Calculations on monoclinic NbMoCN [No. 5] with PBEsol yield a DOS near E_F (about ±0.2 eV) of 0.171 states/eV per atom.

Calculations on orthorhombic MnPtPdNi intermetallic [No. 47] with LDA yield a DOS near E_F (about ±0.2 eV) of 1.084 states/eV per atom, an average Fermi velocity of 2.728 10⁵ m/s, a near-E_F spin polarization of 6.75 % and a highest spin magnetic moment among all atomic sites of 3.440 μB.

With r2SCAN, we obtain for CaPd5 [P6/mmm] (+1.6% biaxial strain in the (0001) plane) a DOS near E_F (about ±0.2 eV) of 0.840 states/eV per atom, a strain energy of 5.426 meV per atom and a mean in-plane normal stress in the tension-positive convention of 2.990 GPa.

Calculations on trigonal Ga₂NP [No. 156] (-1% equibiaxial strain in (0001)) with SCAN yield a DOS near E_F (about ±0.2 eV) of 0.075 states/eV per atom.

Calculations on orthorhombic Zr₂CoNiIn intermetallic [No. 65] with PBE yield a DOS near E_F (about ±0.2 eV) of 0.706 states/eV per atom.

With PW91, we obtain for orthorhombic MnCoPd₃Pt₃ intermetallic [No. 25] (at the lattice parameters of MnCoPd₃Fe₃) a DOS near E_F (about ±0.2 eV) of 1.077 states/eV per atom, a near-E_F spin polarization of -28.63 % and a highest spin magnetic moment among all atomic sites of 3.743 μB.

With PBE, we obtain for orthorhombic HfZrN (hafnium zirconium nitride) [No. 65] (-3.6% equibiaxial strain in (100)) a DOS near E_F (about ±0.2 eV) of 0.456 states/eV per atom and a mean in-plane normal stress in the tension-positive convention of -17.06 GPa.

With PBEsol, we obtain for TaNbAsP [Imm2] (+2.4% biaxial strain in the (001) plane, other dimensions held) a DOS near E_F (about ±0.2 eV) of 0.195 states/eV per atom.

With r2SCAN, we obtain for hexagonal MoPtTe₄ (molybdenum platinum telluride) [No. 187] a DOS near E_F (about ±0.2 eV) of 0.456 states/eV per atom.

Calculations on trigonal Ge₂Sb₂S₅ [No. 164] (at the lattice parameters of Ge₂Ga₂S₅) with rev-vdW-DF2 (remark: doubtful) yield a DOS near E_F (about ±0.2 eV) of 0.046 states/eV per atom.

Calculations on cubic potassium hexachlorotungstate(IV) (K₂WCl₆) [No. 225] (+1% equibiaxial strain in (001)) with rev-vdW-DF2 yield a DOS near E_F (about ±0.2 eV) of 1.133 states/eV per atom.

With PBEsol, we obtain for orthorhombic Fe₄Co₃Pt intermetallic [No. 65] a DOS near E_F (about ±0.2 eV) of 0.884 states/eV per atom, a near-E_F spin polarization of -57.64 % and a highest spin magnetic moment among all atomic sites of 2.716 μB.